Computed values

| compound | system | method | remark | result |
|---|---|---|---|---|
| amorphous InGaZnO4 (cooled at 3 K/ps) | H atom (neighbours In at 1.81 Å (which has 5 O), Zn at 1.81 Å (4 O); nearest O at 2.63 and 2.86 Å) at an O vacancy holding one H (charge 0; as H on metal; the missing O was bonded to 1 In, 1 Ga and 1 Zn; nearest metals Zn at 1.7 Å, In at 2.0 Å, Ga at 2.4 Å, Ga at 3.4 Å and Ga at 3.6 Å) | HSE06 on r2SCAN geometries | not checked against measurements; a learned potential made the glass; this form is never the stable one in HSE06 | isotropic ¹H HFCC 5.1 MHz; weakest principal hyperfine coupling to the hydrogen-1 nucleus 4.0 MHz; intermediate-magnitude principal value of the ¹H hyperfine tensor 4.5 MHz; principal ¹H hyperfine coupling constant of greatest magnitude 6.7 MHz |
| amorphous gallium-zinc oxide (1:5 Ga:Zn) | H atom (neighbours Zn at 1.69 Å (which has 3 O), Zn at 1.70 Å (4 O); nearest O at 2.44 and 2.62 Å) at interstitial H (charge 0; as H on metal; nearest metals Zn at 1.7 Å, Zn at 1.7 Å, Ga at 2.9 Å, Zn at 3.0 Å and Zn at 3.1 Å) | LAK on r2SCAN geometries | a learned potential made the glass; the structure isn't a minimum in HSE06; this form is never the stable one in HSE06 | isotropic ¹H HFCC 350 MHz; weakest principal hyperfine coupling to the hydrogen-1 nucleus 349 MHz; intermediate-magnitude principal value of the ¹H hyperfine tensor 349 MHz; principal ¹H hyperfine coupling constant of greatest magnitude 353 MHz |
| amorphous 3:1:1 indium-gallium-zinc oxide | H atom (neighbours In at 1.72 Å (which has 4 O), In at 2.18 Å (4 O); nearest O at 2.11 and 2.61 Å) at an O vacancy holding one H (charge 0; as H on metal; the missing O was bonded to 3 In and 1 Ga; nearest metals Ga at 1.6 Å, In at 2.3 Å, In at 2.5 Å, In at 3.6 Å and Ga at 3.8 Å) | LAK on r2SCAN geometries | not checked against measurements; a learned potential made the glass; it may ionize in a larger cell; this form is never the stable one in HSE06 | isotropic ¹H HFCC 88.7 MHz; weakest principal hyperfine coupling to the hydrogen-1 nucleus 86.5 MHz; intermediate-magnitude principal value of the ¹H hyperfine tensor 87.3 MHz; principal ¹H hyperfine coupling constant of greatest magnitude 92.3 MHz |
| amorphous Ga$_{2}$O$_{3}$ | H atom (neighbours Ga at 1.79 Å (which has 4 O); nearest O at 1.94 and 2.21 Å) at interstitial H (charge 0; as H on metal; nearest metals Ga at 1.8 Å, Ga at 2.5 Å, Ga at 2.5 Å, Ga at 2.8 Å and Ga at 3.0 Å) | LAK on r2SCAN geometries | a learned potential made the glass; this form is never the stable one in HSE06 | isotropic ¹H HFCC 952 MHz; weakest principal hyperfine coupling to the hydrogen-1 nucleus 942 MHz; intermediate-magnitude principal value of the ¹H hyperfine tensor 952 MHz; principal ¹H hyperfine coupling constant of greatest magnitude 962 MHz |
| amorphous In-Ga-Zn oxide (In:Ga:Zn = 1:3:6) | H atom (neighbours Zn at 1.67 Å (which has 3 O), In at 2.32 Å (5 O); nearest O at 2.72 and 2.74 Å) at an O vacancy holding one H (charge 0; as H on metal; the missing O was bonded to 1 In, 2 Ga and 1 Zn; nearest metals Ga at 1.7 Å, Ga at 1.9 Å, Zn at 1.9 Å, In at 2.6 Å and Ga at 3.2 Å) | HSE06 on r2SCAN geometries | not checked against measurements; a learned potential made the glass; this form is never the stable one in HSE06 | isotropic ¹H HFCC 217 MHz; weakest principal hyperfine coupling to the hydrogen-1 nucleus 211 MHz; intermediate-magnitude principal value of the ¹H hyperfine tensor 214 MHz; principal ¹H hyperfine coupling constant of greatest magnitude 226 MHz |
| amorphous 1:3:2 indium-gallium-zinc oxide | H atom (neighbours Zn at 1.80 Å (which has 3 O); nearest O at 2.08 and 2.75 Å) with the most spin in its sphere at an O vacancy holding two H (charge +1; as two H on metals; the missing O was bonded to 1 In, 1 Ga and 2 Zn; nearest metals Ga at 1.7 Å, Zn at 1.9 Å, Zn at 2.3 Å, In at 2.8 Å and Zn at 3.5 Å) | DFT (r2SCAN) | a learned potential made the glass; this form is never the stable one in HSE06 | isotropic ¹H HFCC 1093 MHz; weakest principal hyperfine coupling to the hydrogen-1 nucleus 1088 MHz; intermediate-magnitude principal value of the ¹H hyperfine tensor 1093 MHz; principal ¹H hyperfine coupling constant of greatest magnitude 1098 MHz |
| amorphous 5:1:6 indium-gallium-zinc oxide | H atom (neighbours Zn at 1.77 Å (which has 3 O), Zn at 1.78 Å (5 O), Zn at 1.80 Å (5 O); nearest O at 2.40 and 2.46 Å) at interstitial H (charge 0; as H on metal; nearest metals Zn at 1.8 Å, Zn at 1.8 Å, Zn at 1.8 Å, In at 2.9 Å and Zn at 3.3 Å) | DFT (r2SCAN) | a learned potential made the glass; the structure isn't a minimum in HSE06; this form is never the stable one in HSE06 | isotropic ¹H HFCC 425 MHz; weakest principal hyperfine coupling to the hydrogen-1 nucleus 424 MHz; intermediate-magnitude principal value of the ¹H hyperfine tensor 425 MHz; principal ¹H hyperfine coupling constant of greatest magnitude 425 MHz |
| amorphous In-Zn oxide (In:Zn = 1:1) | H atom (neighbours Zn at 1.70 Å (which has 5 O), In at 2.07 Å (4 O), In at 2.43 Å (5 O); nearest O at 2.40 and 2.41 Å) with the most spin in its sphere at interstitial H (charge 0; as H on metal; nearest metals Zn at 1.7 Å, In at 2.1 Å, In at 2.4 Å, In at 3.0 Å and In at 3.3 Å) | DFT (r2SCAN) | a learned potential made the glass; the structure isn't a minimum in HSE06; this form is never the stable one in HSE06 | isotropic ¹H HFCC 616 MHz; weakest principal hyperfine coupling to the hydrogen-1 nucleus 613 MHz; intermediate-magnitude principal value of the ¹H hyperfine tensor 616 MHz; principal ¹H hyperfine coupling constant of greatest magnitude 619 MHz |
| amorphous In-Ga-Zn oxide (In:Ga:Zn = 1:2:1) | H atom (neighbours In at 2.03 Å (which has 5 O); nearest O at 2.65 and 2.72 Å; H at 0.930 Å) at an O vacancy holding two H (charge +1; as H2; the missing O was bonded to 2 In, 1 Ga and 1 Zn; nearest metals Zn at 2.3 Å, In at 2.3 Å, In at 2.5 Å, Ga at 2.5 Å and In at 3.3 Å) | DFT (r2SCAN) | not checked against measurements; a learned potential made the glass; this form is never the stable one in HSE06 | isotropic ¹H HFCC 238 MHz; weakest principal hyperfine coupling to the hydrogen-1 nucleus 224 MHz; intermediate-magnitude principal value of the ¹H hyperfine tensor 228 MHz; principal ¹H hyperfine coupling constant of greatest magnitude 260 MHz |
| amorphous 2:1:1 indium-gallium-zinc oxide | H atom (neighbours Zn at 1.80 Å (which has 4 O), Zn at 1.90 Å (4 O), In at 2.02 Å (5 O); nearest O at 2.21 and 2.33 Å) with the most spin in its sphere at interstitial H (charge 0; as H on metal; nearest metals Zn at 1.8 Å, Zn at 1.9 Å, In at 2.0 Å, Zn at 2.4 Å and Ga at 3.2 Å) | HSE06 on r2SCAN geometries | a learned potential made the glass; this form is never the stable one in HSE06 | isotropic ¹H HFCC 877 MHz; weakest principal hyperfine coupling to the hydrogen-1 nucleus 874 MHz; intermediate-magnitude principal value of the ¹H hyperfine tensor 875 MHz; principal ¹H hyperfine coupling constant of greatest magnitude 881 MHz |
| amorphous indium-zinc oxide (1:2 In:Zn) | H atom (neighbours Zn at 1.66 Å (which has 3 O), Zn at 1.80 Å (4 O); nearest O at 2.38 and 2.61 Å) at interstitial H (charge 0; as H on metal; nearest metals Zn at 1.7 Å, Zn at 1.8 Å, Zn at 2.5 Å, Zn at 3.1 Å and In at 3.3 Å) | HSE06 on r2SCAN geometries | a learned potential made the glass; the structure isn't a minimum in HSE06; this form is never the stable one in HSE06 | isotropic ¹H HFCC 486 MHz; weakest principal hyperfine coupling to the hydrogen-1 nucleus 485 MHz; intermediate-magnitude principal value of the ¹H hyperfine tensor 485 MHz; principal ¹H hyperfine coupling constant of greatest magnitude 489 MHz |
| amorphous Ga-Zn oxide (Ga:Zn = 1:1) | H atom (neighbours Ga at 1.61 Å (which has 3 O), Zn at 1.68 Å (3 O); nearest O at 2.57 and 2.73 Å) at an O vacancy holding one H (charge 0; as H on metal; the missing O was bonded to 2 Ga and 1 Zn; nearest metals Ga at 1.6 Å, Ga at 2.0 Å, Zn at 2.2 Å, Ga at 3.3 Å and Ga at 3.5 Å) | LAK on r2SCAN geometries | not checked against measurements; a learned potential made the glass; it may ionize in a larger cell; this form is never the stable one in HSE06 | isotropic ¹H HFCC 78.2 MHz; weakest principal hyperfine coupling to the hydrogen-1 nucleus 71.1 MHz; intermediate-magnitude principal value of the ¹H hyperfine tensor 71.6 MHz; principal ¹H hyperfine coupling constant of greatest magnitude 92.0 MHz |
| amorphous In-Zn oxide (In:Zn = 1:5) | H atom (neighbours Zn at 1.67 Å (which has 4 O), Zn at 1.73 Å (4 O); nearest O at 2.18 and 2.38 Å) with the most spin in its sphere at interstitial H (charge 0; as H on metal; nearest metals Zn at 1.7 Å, Zn at 1.7 Å, Zn at 2.6 Å, Zn at 2.8 Å and Zn at 2.9 Å) | DFT (r2SCAN) | a learned potential made the glass; this form is never the stable one in HSE06 | isotropic ¹H HFCC 671 MHz; weakest principal hyperfine coupling to the hydrogen-1 nucleus 670 MHz; intermediate-magnitude principal value of the ¹H hyperfine tensor 670 MHz; principal ¹H hyperfine coupling constant of greatest magnitude 672 MHz |
| amorphous In-Ga oxide (In:Ga = 1:5) | H atom (neighbours Ga at 1.75 Å (which has 3 O); nearest O at 2.58 and 2.80 Å; H at 0.936 Å) at an O vacancy holding two H (charge +1; as H2; the missing O was bonded to 1 In and 2 Ga; nearest metals Ga at 1.9 Å, Ga at 2.2 Å, In at 2.4 Å, Ga at 3.3 Å and Ga at 3.6 Å) | LAK on r2SCAN geometries | not checked against measurements; a learned potential made the glass; this form is never the stable one in HSE06 | isotropic ¹H HFCC 174 MHz; weakest principal hyperfine coupling to the hydrogen-1 nucleus 154 MHz; intermediate-magnitude principal value of the ¹H hyperfine tensor 154 MHz; principal ¹H hyperfine coupling constant of greatest magnitude 214 MHz |
| amorphous indium-zinc oxide (1:3 In:Zn) | H atom (neighbours Zn at 1.73 Å (which has 4 O), Zn at 2.13 Å (5 O); nearest O at 2.12 and 2.66 Å) with the most spin in its sphere at interstitial H (charge 0; as H on metal; nearest metals Zn at 1.7 Å, Zn at 2.1 Å, Zn at 2.8 Å, Zn at 3.0 Å and Zn at 3.1 Å) | DFT (r2SCAN) | a learned potential made the glass; the structure isn't a minimum in HSE06; this form is never the stable one in HSE06 | isotropic ¹H HFCC 877 MHz; weakest principal hyperfine coupling to the hydrogen-1 nucleus 875 MHz; intermediate-magnitude principal value of the ¹H hyperfine tensor 877 MHz; principal ¹H hyperfine coupling constant of greatest magnitude 878 MHz |
| amorphous 4:1:1 indium-gallium-zinc oxide | H atom (neighbours Zn at 1.81 Å (which has 4 O); nearest O at 1.86 and 2.51 Å) with the most spin in its sphere at interstitial H (charge 0; as H on metal; nearest metals Zn at 1.8 Å, Zn at 2.3 Å, Zn at 2.3 Å, Ga at 2.3 Å and Ga at 2.5 Å) | HSE06 on r2SCAN geometries | a learned potential made the glass; the structure isn't a minimum in HSE06; this form is never the stable one in HSE06 | isotropic ¹H HFCC 956 MHz; weakest principal hyperfine coupling to the hydrogen-1 nucleus 954 MHz; intermediate-magnitude principal value of the ¹H hyperfine tensor 955 MHz; principal ¹H hyperfine coupling constant of greatest magnitude 959 MHz |
| amorphous 1:1:2 indium-gallium-zinc oxide | H atom (neighbours Ga at 1.66 Å (which has 3 O), Zn at 1.70 Å (3 O); nearest O at 2.67 and 2.81 Å) at an O vacancy holding one H (charge 0; as H on metal; the missing O was bonded to 1 Ga and 2 Zn; nearest metals Ga at 1.8 Å, Zn at 2.1 Å, Zn at 2.7 Å, Zn at 2.8 Å and Zn at 3.7 Å) | LAK on r2SCAN geometries | not checked against measurements; a learned potential made the glass; it may ionize in a larger cell; this form is never the stable one in HSE06 | isotropic ¹H HFCC 17.3 MHz; weakest principal hyperfine coupling to the hydrogen-1 nucleus 15.7 MHz; intermediate-magnitude principal value of the ¹H hyperfine tensor 16.0 MHz; principal ¹H hyperfine coupling constant of greatest magnitude 20.2 MHz |
| amorphous 3:1:2 indium-gallium-zinc oxide | H atom (neighbours Ga at 1.67 Å (which has 3 O), In at 2.09 Å (4 O), In at 2.43 Å (5 O); nearest O at 2.52 and 2.60 Å) at an O vacancy holding one H (charge 0; as H on metal; the missing O was bonded to 3 In and 1 Ga; nearest metals In at 2.0 Å, Ga at 2.1 Å, In at 2.2 Å, In at 2.3 Å and Zn at 3.2 Å) | HSE06 on r2SCAN geometries | not checked against measurements; a learned potential made the glass; it may ionize in a larger cell; this form is never the stable one in HSE06 | isotropic ¹H HFCC 98 MHz; weakest principal hyperfine coupling to the hydrogen-1 nucleus 92.0 MHz; intermediate-magnitude principal value of the ¹H hyperfine tensor 94.0 MHz; principal ¹H hyperfine coupling constant of greatest magnitude 108 MHz |
| amorphous gallium-zinc oxide (5:1 Ga:Zn) | H that isn't a hydroxyl's at interstitial H (charge 0; with a neutral H atom or a hole on O) | HSE06 on r2SCAN geometries | a learned potential made the glass; such forms are almost never the stable ones | ⟨a$_{iso}$(¹H)⟩ over 5 sites 1157 MHz; lowest ¹H Fermi contact hyperfine coupling among 5 sites 1108 MHz; ¹H Fermi contact hyperfine coupling (highest of 5 sites) 1204 MHz; standard deviation (1σ) of the ¹H isotropic hyperfine coupling constant over 5 sites 44 MHz |
| amorphous Ga-Zn oxide (Ga:Zn = 2:1) | H atom (neighbours Ga at 1.63 Å (which has 4 O), Zn at 1.66 Å (3 O); nearest O at 2.55 and 2.62 Å) at an O vacancy holding one H (charge 0; as H on metal; the missing O was bonded to 2 Ga and 1 Zn; nearest metals Zn at 1.8 Å, Ga at 1.8 Å, Ga at 2.4 Å, Ga at 3.0 Å and Ga at 3.3 Å) | LAK on r2SCAN geometries | not checked against measurements; a learned potential made the glass; this form is never the stable one in HSE06 | isotropic ¹H HFCC 4.4 MHz; weakest principal hyperfine coupling to the hydrogen-1 nucleus 3.1 MHz; intermediate-magnitude principal value of the ¹H hyperfine tensor 3.8 MHz; principal ¹H hyperfine coupling constant of greatest magnitude 6.5 MHz |
| amorphous 2:1:2 indium-gallium-zinc oxide | H atom (neighbours Zn at 1.66 Å (which has 4 O); nearest O at 2.66 and 2.68 Å) with the most spin in its sphere at interstitial H (charge 0; as H on metal; nearest metals Zn at 1.7 Å, Ga at 3.0 Å, Zn at 3.4 Å, In at 3.4 Å and In at 3.5 Å) | LAK on r2SCAN geometries | a learned potential made the glass; the structure isn't a minimum in HSE06; this form is never the stable one in HSE06 | isotropic ¹H HFCC 919 MHz; weakest principal hyperfine coupling to the hydrogen-1 nucleus 917 MHz; intermediate-magnitude principal value of the ¹H hyperfine tensor 918 MHz; principal ¹H hyperfine coupling constant of greatest magnitude 920 MHz |
| amorphous indium-gallium oxide (1:1 In:Ga) | H atom (neighbours In at 1.95 Å (which has 5 O); nearest O at 2.05 and 2.26 Å) with the most spin in its sphere at interstitial H (charge 0; as H on metal; nearest metals In at 1.9 Å, Ga at 2.3 Å, In at 2.5 Å, Ga at 2.9 Å and In at 3.1 Å) | LAK on r2SCAN geometries | a learned potential made the glass; the structure isn't a minimum in HSE06; this form is never the stable one in HSE06 | isotropic ¹H HFCC 953 MHz; weakest principal hyperfine coupling to the hydrogen-1 nucleus 947 MHz; intermediate-magnitude principal value of the ¹H hyperfine tensor 953 MHz; principal ¹H hyperfine coupling constant of greatest magnitude 959 MHz |
| amorphous Ga-Zn oxide (Ga:Zn = 1:2) | H atom (neighbours Ga at 1.55 Å (which has 3 O); nearest O at 2.65 and 2.82 Å) at an O vacancy holding one H (charge 0; as H on metal; the missing O was bonded to 3 Ga; nearest metals Ga at 1.7 Å, Ga at 1.9 Å, Ga at 2.1 Å, Zn at 2.6 Å and Zn at 3.4 Å) | LAK on r2SCAN geometries | not checked against measurements; a learned potential made the glass; it may ionize in a larger cell; this form is never the stable one in HSE06 | isotropic ¹H HFCC 54.1 MHz; weakest principal hyperfine coupling to the hydrogen-1 nucleus 51.1 MHz; intermediate-magnitude principal value of the ¹H hyperfine tensor 52.1 MHz; principal ¹H hyperfine coupling constant of greatest magnitude 59.2 MHz |
| amorphous 4:2:3 indium-gallium-zinc oxide | H atom (neighbours Zn at 1.78 Å (which has 4 O); nearest O at 2.09 and 2.16 Å) with the most spin in its sphere at interstitial H (charge 0; as H on metal; nearest metals Zn at 1.8 Å, Ga at 2.6 Å, Zn at 2.8 Å, In at 2.8 Å and In at 3.1 Å) | HSE06 on r2SCAN geometries | a learned potential made the glass; the structure isn't a minimum in HSE06; this form is never the stable one in HSE06 | isotropic ¹H HFCC 1035 MHz; weakest principal hyperfine coupling to the hydrogen-1 nucleus 1031 MHz; intermediate-magnitude principal value of the ¹H hyperfine tensor 1036 MHz; principal ¹H hyperfine coupling constant of greatest magnitude 1038 MHz |